Calculated properties

Task: estimate the optB88-vdW//rev-vdW-DF2 result for NiCl2* dissociation into NiCl* and Cl* on Si-terminated NiSi2(111) with 7.8 preadsorbed H atoms per nm² (surface cell area 1.15 nm²) (remark: this method puts whole depositions too far uphill; the layer rearranges into a higher form than its reference, and a lower one may exist; it may split as it lands; an adsorbed state may be short-lived).
Answer: reaction energy (each species adsorbed separately) -0.34 eV

Task: estimate the PBEsol on HSE06 geometries result for the Si_C-Ti_Si associate in 4H-SiC (4H polytype, charge +3, spin 1/2, on the quasi-cubic site of C and the quasi-cubic site of Si, about Cs symmetry, nucleus: Si with 4 C at 1.88 to 1.91 Å, 5.08 Å from the atom with the most spin, mean of 2 alike) (remark: the ground state is unsure).
Answer: net spin on the atom (in its Voronoi cell) 0.014 electrons

Task: estimate the r2SCAN result for a Ga atom (bonded to 5 O at 1.83 to 2.05 Å) (the lower in coupling of 2 such) in a-GaZnO (Ga:Zn = 5:1) (quenched structure 8, no defects) (remark: such values missed their lab check; a learned potential made the glass).
Answer: quadrupole coupling C_Q of ⁷¹Ga -19.8 MHz and field-gradient asymmetry η 0.20

Task: estimate the HSE06 ΔSCF on r²SCAN geometries result for an O atom (neighbours Zn at 1.95 Å (which has 4 O), In at 2.11 Å (6 O), In at 2.13 Å (5 O)) in a-InGaZnO (In:Ga:Zn = 1:3:6) (quenched structure 7, no defects) (remark: not checked against measurements; a learned potential made the glass).
Answer: core-level O 1s binding-energy shift (relative to its element's mean in the defect-free film) -1.24 eV

Task: estimate the r²SCAN ΔSCF on r²SCAN+rVV10 geometries result for an N atom (in C8H24N4Ta; bonded to 2 C and Ta; N-C 1.45 to 1.46 Å, N-Ta 1.96 Å; one of 2 alike) of the adsorbed product of the step Ta(NMe2)5 → Ta(NMe2)4* + NMe2* on clean (100) surface of germanium with p(2×2) ordering of buckled dimers (adsorbate coverage of 0.78 per nm²) (remark: not checked against measurements; the product may have lower forms).
Answer: core-level N 1s binding-energy shift (relative to N bonded to 2 C and Ta in gaseous Ta(NMe2)5, a mean over 5 such atoms) 0.52 eV, initial-state part of the N 1s shift (relative to N bonded to 2 C and Ta in gaseous Ta(NMe2)5, a mean over 5 such atoms) 2.26 eV and final-state (screening) part of the N 1s shift (relative to N bonded to 2 C and Ta in gaseous Ta(NMe2)5, a mean over 5 such atoms) -1.74 eV

Task: estimate the PBEsol result for the band of the Si-O stretch of OH bonded to Si (the lower in wavenumber of 2 such; one mode per cell) at the reacting site before the step O-Hf(C5H5)(NMe2)2* → O-HfH(C5H5)(NMe2)* + MeN=CH2 (earlier: HfCp(NMe2)3 binds at O-H and loses NMe2 as HNMe2) on α-cristobalite SiO2(101) with 4.9 single silanols per nm² (1.6 nm² cell) (remark: such values missed their lab check in r2SCAN+rVV10).
Answer: harmonic wavenumber 894 cm-1

Q: What does r2SCAN give for the Ti_Hf-F_i associate in monoclinic HfO2 (in the q = -1 charge state) (remark: such values missed their lab check)?
A: The initial-state O 1s binding-energy shift from the perfect crystal (one atom 3.1 Å from the defect's centre) is -0.32 eV, the initial-state O 1s binding-energy shift from the perfect crystal (one atom 3.3 Å from the defect's centre) is -0.37 eV, the initial-state O 1s binding-energy shift from the perfect crystal (one atom 3.4 Å from the defect's centre) is -0.29 eV, the initial-state O 1s binding-energy shift from the perfect crystal (one atom 3.6 Å from the defect's centre, the lower in value of 2 sorts there) is -0.44 eV, the initial-state O 1s binding-energy shift from the perfect crystal (one atom 3.6 Å from the defect's centre, the higher in value of 2 sorts there) is -0.10 eV and the initial-state O 1s binding-energy shift from the perfect crystal (one atom 4.6 Å from the defect's centre) is -0.27 eV.

Q: What does LAK on r²SCAN geometries give for an O atom (bonded to 2 Ga and 1 Zn; 3.37 Å from the defect) at an O vacancy (charge +2; the missing O was bonded to 1 Ga and 2 Zn; nearest metals Zn at 2.2 Å, Ga at 2.7 Å, Zn at 2.8 Å, Zn at 3.0 Å and Ga at 3.5 Å) in InGaZnO4 (amorphous, quench rate = 3 K/ps) (remark: such values missed their lab check; a learned potential made the glass; includes a lasting rearrangement of the glass)?
A: The quadrupole coupling C_Q of ¹⁷O is 3.35 MHz.

Task: estimate the r²SCAN+rVV10//rev-vdW-DF2 result for the surface reaction HCOOH* → HCO* + OH* on the (0001) facet of Ru precovered with 0.6 p-cymene nm⁻² (1.59 nm² cell, cymene: p-cymene) (remark: the same calculation in rev-vdW-DF2 missed its lab check on clean surfaces' barriers; an adsorbed state may be short-lived).
Answer: reverse activation barrier from the separately adsorbed products 0.80 eV

Q: What does LDA give for perovskite SrZrO3 with 4 Sn for Zr in 8 formula units (one quasi-random cell, stress-free, space group P-1, pseudocubic axes a ≤ b ≤ c) (remark: the same calculation in r2SCAN+rVV10 missed its lab check)?
A: The soft-mode frequency along a is 144 cm-1, the soft-mode frequency along b is 277 cm-1, the soft-mode frequency along c is 235 cm-1, the soft-mode share of the ionic permittivity along a is 0.15, the soft-mode share of the ionic permittivity along b is 0.10 and the soft-mode share of the ionic permittivity along c is 0.10.

Q: What does HISS give for F_O in amorphous In-Zn oxide (In:Zn = 1:3) (O site originally coordinated by four Zn atoms at 1.96, 1.96, 2.00 and 2.05 Å) (remark: a learned potential made the glass; not checked against measurements; one site in one model)?
A: The Fermi level, counted upwards from the conduction band minimum, at which the ion takes two electrons and parts into a neutral O vacancy and a distant ion (charge +1) is 0.76 eV.

Q: What does HSE06 on r²SCAN+rVV10 geometries give for an antiparallel bilayer of GaSe-type AlSe in AbbA BaaB stacking (sites lettered from the bottom, anions in capitals) (remark: not checked against measurements)?
A: The theoretical band gap is 2.3 eV.

Task: estimate the harmonic transition-state theory on r²SCAN+rVV10//rev-vdW-DF2 result for the reaction Ti(CH2)(CH3)Cp2* → Ti(CH3)Cp2* + CH2* on Si/Ti-terminated Ti5Si3(0001) (remark: the same calculation in rev-vdW-DF2 missed its lab check on barriers; a bond is so stretched that an adsorbate may be little more than its pieces; run without spin, with rev-vdW-DF2's change with spin added; the program warned about an electronic state; an adsorbate's ring lies on the surface, and has nearly left its metal; the barrier may be far too high, as the path may not begin at the reactant's lowest pose).
Answer: log10 of the forward rate constant in s⁻¹ (200 °C) 0.9, log10 of the forward rate constant in s⁻¹ (300 °C) 2.9 and log10 of the forward rate constant in s⁻¹ (400 °C) 4.4

Task: estimate the PBEsol ΔSCF on r²SCAN+rVV10 geometries result for an O atom (in Cl2MoO2; bonded to Mo; accepting an H bond from O) of reacted MoO2Cl2 (split into Cl2MoO (on O) and O (on Si)) on Si(111) surface with each topmost Si atom capped by one OH (adsorbate coverage of 0.87 per nm²) (remark: its lab check passed, but had no case like this; an idealized termination; other products may be lower; less sure, as electrons probably drifted into a level that the hole pulls down).
Answer: core-level O 1s binding energy (from the vacuum level of the adsorbate-free surface, calibrated to one measured line) 535.40 eV

Q: What does HSE06 ΔSCF give for an O atom (bonded to 3 Al at 1.80 to 1.95 Å; 4.8 Å from the defect's centre; 4.0 Å into the amorphous Al2O3 from the interface at the C face (000-1) of 4H-SiC) at an O vacancy (charge -1; spin moment 1 μB; 1.8 Å into the amorphous Al2O3 from the interface at the C face (000-1) of 4H-SiC) in a stack of Al2O3 layer on the 4H-SiC(0001) surface (remark: atoms' shifts narrowly missed their lab check; one small model of the interface; the mean of any spin-split line)?
A: The core-level O 1s binding-energy shift (relative to the mean line inside the amorphous Al2O3 without the defect) is -0.28 eV.

Q: What does optB88-vdW//rev-vdW-DF2 give for HCOOH* → HCOO* + H* on Mo(321) precovered with 10.8 F/nm² (surface cell area 1.11 nm²) (remark: not checked against measurements)?
A: The reaction energy (each species adsorbed separately) is -0.52 eV.

Q: What does r2SCAN give for an O atom (bonded to 3 In and 1 Zn; 3.28 Å from the defect) at an O vacancy holding one H (charge +1; as H on metal; the missing O was bonded to 3 In and 1 Zn; nearest metals In at 2.3 Å, In at 2.4 Å, In at 2.4 Å, Zn at 2.7 Å and In at 2.9 Å) in amorphous In-Zn oxide (In:Zn = 2:1) (remark: not checked against measurements; a learned potential made the glass; the structure isn't a minimum in HSE06; includes a lasting rearrangement of the glass; without the cell's charged background, about 0.2 eV higher per unit of positive charge; with the core hole its sign may differ)?
A: The initial-state O 1s binding-energy shift (relative to its element's mean in the defect-free film) is 0.02 eV and the initial-state O 1s binding-energy shift (relative to the same atom without the defect) is 0.05 eV.

Q: What does PBEsol give for perovskite-type CaTiO3 in which lead replaces 1 of the calcium atoms in 8 formula units (relaxed to zero stress, space group Pm, pseudocubic a ≤ b ≤ c, monodomain at 0 K, strain clamped) (remark: the same calculation in r2SCAN+rVV10 missed its lab check; the perovskite cell's tilts and polarity may come from its cation order; the cell is polar, so this may be a frozen ferroelectric's response; r2SCAN+rVV10 overestimates undoped CaTiO3's permittivity)?
A: The lowest principal static permittivity is 149, the middle principal static permittivity is 241 and the highest principal static permittivity is 470.

Task: estimate the r2SCAN result for Y interstitial in hydrogenated amorphous silicon carbonitride (a-SiCN:H, 21 at.% H) (mean of per-cell minimum-energy sites) (remark: not checked against measurements; the glass is a bond-switching model; the guest binds to a flaw of the glass in some cells).
Answer: transition level above valence band (+1/0) 2.21 eV

Q: What does PBEsol give for the TiN(100)-supported Mg_6 cluster (bare support) (lowest-energy structure found, unreacted with the surface) (remark: the same calculation in r2SCAN+rVV10 missed its lab check; a larger cell may hold a lower, longer shape)?
A: The binding energy per atom against isolated adatoms (positive if bound) is 0.64 eV, the energy to detach one atom as an isolated adatom is 0.74 eV, the energy per atom relative to the bulk metal is 0.36 eV, the binding energy per atom against free atoms (positive if bound) is 1.35 eV, the energy to split into adsorbed clusters of 4 and 2 atoms is 0.81 eV and the energy to split into adsorbed clusters of 3 and 3 atoms is 1.14 eV.

Q: What does HSE06+rVV10 on r²SCAN+rVV10 geometries give for single Pb atom on freestanding 1H-phase MoS2 monolayer with both S atoms removed from each of two neighbouring columns (remark: the same calculation in r2SCAN+rVV10 missed its lab check)?
A: The binding energy (at its deepest site, against the free atom, positive if bound) is 3.91 eV, the energy relative to the free atom (at the transition state for passing through) is -1.22 eV, the energy relative to an adatom on the pristine sheet (at its deepest site) is -2.81 eV and the energy relative to an adatom on the pristine sheet (at the transition state for passing through) is -0.11 eV.

Task: estimate the ωB97M-V on a saddle from the learned potential OrbMol-v2 result for the gas-phase ligand exchange Ir(EtCp)(cod) + AlH3 → IrH(cod) + AlH2(EtCp) (cod: 1,5-cyclooctadiene) (remark: not checked against measurements; DFT didn't confirm this saddle).
Answer: transition-state electronic energy relative to the separated reactants (singlet path, step 2 of 2) -66.6 kJ/mol

Task: estimate the r2SCAN result for Nb diffusing by the vacancy mechanism in ZrSi2 (Cmcm) (on Zr's site, paired with a Zr vacancy, axes c < a < b) (remark: not checked against measurements).
Answer: solute-vacancy binding energy (positive if they attract) 0.26 eV

Task: estimate the r²SCAN+rVV10 result for one P guest atom on free-standing monolayer h-BN containing a four-atom pore (one N site and its three neighbours) with 6 rim O substituents (permeation TS).
Answer: harmonic wavenumber of the guest with the sheet held still (highest mode) 224 cm-1, harmonic wavenumber of the guest with the sheet held still (2nd highest mode) 206 cm-1 and harmonic wavenumber of the guest with the sheet held still (3rd highest mode, negative if imaginary) -110 cm-1